Compound & Symmetry & Case & Method & Result \\
\hline
rock-salt gallium(III) nitride & - & - & PBEsol & lattice constant a 4.219 Å \\
tin(IV) sulfide & #166 & substitutional silver impurity at the tin site (Ag$_{Sn}$) (site 1 of 2), site fraction 1/12 & r²SCAN+rVV10 & lattice constant a 3.655 Å; c-axis length 53.41 Å; average of the 6 shortest interatomic distances from the doping site 2.530 Å; relative change in volume per atom -0.819 % \\
C40 niobium disilicide & #181 & substitutional chromium impurity at the niobium site (Cr$_{Nb}$), 11.1% Cr substitution & r2SCAN & lattice constant a 4.766 Å; c-axis length 6.549 Å; average of the 10 shortest interatomic distances from the doping site 2.631 Å; relative change in volume per atom -2.045 % \\
Ca$_3$As$_2$P & #189 & substitutional lithium impurity at the calcium site (Li$_{Ca}$) (site 2 of 2), site fraction 1/18 & r2SCAN & lattice constant a 7.758 Å; c-axis length 5.838 Å; average of the 6 shortest interatomic distances from the doping site 2.977 Å; relative change in volume per atom -0.755 % \\
Ta$_3$MoSi$_2$C$_6$ & #156 & substitutional phosphorus impurity at the carbon site (P$_{C}$) (site 5 of 6), site fraction 1/24 & r2SCAN & lattice constant a 3.234 Å; c-axis length 16.96 Å; average of the 4 shortest interatomic distances from the doping site 2.330 Å; relative change in volume per atom 1.543 % \\
In2GaPAs2 & Pm & S substituting for As (site 4 of 4), 1 in 8 & r2SCAN & lattice constant a 7.226 Å; b-axis lattice constant 4.170 Å; c-axis length 10.25 Å; average of the 4 shortest interatomic distances from the doping site 2.636 Å; relative change in volume per atom 0.377 % \\
chromium manganese gold nitride CrMn2AuN & P2 & - & PBEsol & lattice constant a 3.888 Å; b-axis lattice constant 3.857 Å; c-axis length 3.908 Å \\
In7Sn2 & P-31m & Si substituting for Sn, 1 in 6 & r2SCAN & lattice constant a 5.739 Å; c-axis length 8.304 Å; average of the 12 shortest interatomic distances from the doping site 3.270 Å; relative change in volume per atom -1.151 % \\
Hg$_3$Zn$_3$S$_4$Se$_2$ & #8 & substitutional gallium impurity at the mercury site (Ga$_{Hg}$) (site 2 of 3), site fraction 1/9 & r2SCAN & lattice constant a 14.90 Å; b-axis lattice constant 4.011 Å; c-axis length 9.816 Å; average of the 4 shortest interatomic distances from the doping site 2.383 Å; relative change in volume per atom -0.481 % \\
aluminium oxide & #6 & substitutional tin impurity at the aluminum site (Sn$_{Al}$) (site 6 of 6), site fraction 1/12 & r2SCAN & lattice constant a 7.460 Å; b-axis lattice constant 3.111 Å; c-axis length 7.644 Å; average of the 6 shortest interatomic distances from the doping site 2.182 Å; relative change in volume per atom 6.651 % \\
ScHf$_2$Zn$_9$ & #12 & - & r2SCAN & lattice constant a 8.968 Å; b-axis lattice constant 5.175 Å; c-axis length 8.712 Å \\
MgTi & P4/nmm & - & r2SCAN & lattice constant a 2.882 Å; c-axis length 9.360 Å; calculated density 3.083 g/cm^3; ⟨d$_{NN}$⟩ 2.848 Å; shortest interatomic contact 2.814 Å \\
RbFeSe$_2$ & #15 & substitutional chlorine impurity at the selenium site (Cl$_{Se}$), site fraction 1/16 & HSE06 & lattice constant a 7.658 Å; b-axis lattice constant 12.32 Å; c-axis length 5.843 Å; average of the 2 shortest interatomic distances from the doping site 2.434 Å; relative change in volume per atom 0.320 % \\
spinel Mg$_2$VO$_4$ & - & substitutional titanium impurity at the magnesium site (Ti$_{Mg}$), site fraction 1/8 & PBEsol & lattice constant a 8.348 Å; average of the 6 shortest interatomic distances from the doping site 2.000 Å; relative change in volume per atom 0.726 % \\
CdAlAsSe & R3m & - & r2SCAN & lattice constant a 4.120 Å; c-axis length 20.74 Å \\
ScSbO$_4$ & #15 & - & HSE06 & lattice constant a 6.755 Å; b-axis lattice constant 10.69 Å; c-axis length 4.902 Å \\
Ca$_2$Pt$_2$In & #15 & substitutional nickel impurity at the platinum site (Ni$_{Pt}$), 8.33% Ni substitution & r2SCAN & lattice constant a 10.07 Å; b-axis lattice constant 5.688 Å; c-axis length 8.112 Å; average of the 10 shortest interatomic distances from the doping site 2.957 Å; relative change in volume per atom -0.576 % \\
ordered InAs$_{0.25}$Sb$_{0.75}$ & #12 & - & r2SCAN & lattice constant a 14.22 Å; b-axis lattice constant 4.193 Å; c-axis length 7.337 Å; calculated density 6.942 g/cm^3; ⟨d$_{NN}$⟩ 2.918 Å; conventional unit cell angle β 100.3 degrees \\
TiCr$_6$P$_4$ & #187 & - & PBEsol & lattice constant a 7.016 Å; c-axis length 3.037 Å \\
InGa$_2$As$_3$ & #20 & substitutional magnesium impurity at the indium site (Mg$_{In}$), site fraction 1/4 & r2SCAN & lattice constant a 5.810 Å; b-axis lattice constant 17.40 Å; c-axis length 5.787 Å; average of the 4 shortest interatomic distances from the doping site 2.570 Å; relative change in volume per atom -0.635 % \\
Ca$_3$Mg$_4$Ge$_4$ & #12 & substitutional aluminum impurity at the germanium site (Al$_{Ge}$) (6-fold site), site fraction 1/12 & r2SCAN & lattice constant a 8.637 Å; b-axis lattice constant 14.99 Å; c-axis length 4.496 Å; average of the 6 shortest interatomic distances from the doping site 2.790 Å; relative change in volume per atom 1.047 % \\
FeRhPdZn & #216 & substitutional aluminum impurity at the iron site (Al$_{Fe}$), site fraction 1/8 & PBEsol & lattice constant a 5.972 Å; average of the 8 shortest interatomic distances from the doping site 2.572 Å; relative change in volume per atom 0.080 % \\
K$_2$AgNiBr$_6$ & #148 & - & PBEsol & lattice constant a 7.311 Å; c-axis length 17.33 Å; calculated density 4.496 g/cm^3; ⟨d$_{NN}$⟩ 2.650 Å; shortest interatomic contact 2.453 Å \\
Sc2Pd & Fd-3m & Zr substituting for Sc (14-fold site), 1 in 16 & r2SCAN & lattice constant a 12.45 Å; average of the 2 shortest interatomic distances from the doping site 2.812 Å; relative change in volume per atom 0.073 % \\